Calculations on MgGa2S4 (magnesium thiogallate) (Cccm) with DFT-PBEsol yield a formation energy of -0.82 eV/atom. Calculations on SnSi6C (Cm) with r2SCAN+rVV10 (remark: doubtful: it includes the strain energy of another functional's geometry) yield a formation energy of 0.22 eV/atom. With DFT-PBEsol, we obtain for Sc3InAl2N6 (Cm) a formation energy of -1.34 eV/atom. Calculations on Sc4C2Ge (R3m) with r2SCAN+rVV10 (remark: doubtful: it includes the strain energy of another functional's geometry) yield a formation energy of -0.33 eV/atom. Calculations on GeSi3 (R3) with PET-OMAD-S (machine-learned potential) yield a formation energy of 0.01 eV/atom. Calculations on Pd2MnNiO4 (P2/m) with DFT-PBEsol yield a formation energy of -1.01 eV/atom. With PBE+U, we obtain for Rb3VF8 (P63mc) a formation energy of -2.96 eV/atom. With r2SCAN+rVV10, we obtain for NbMoS2Se2 (P-6m2) (remark: doubtful: it includes the strain energy of another functional's geometry) a formation energy of -0.99 eV/atom. With LAK, we obtain for HfGeSi2O8 (I-4m2) a formation energy of -2.76 eV/atom. With SevenNet-0 (machine-learned potential), we obtain for HfMoNi (Imma) a formation energy of -0.34 eV/atom. Calculations on TlAlPAs (Pmm2) with DFT-PBE yield a formation energy of -0.16 eV/atom. Calculations on Li4PbSe2I2 (P4/mmm) with PBE+D3 yield a formation energy of -1.10 eV/atom.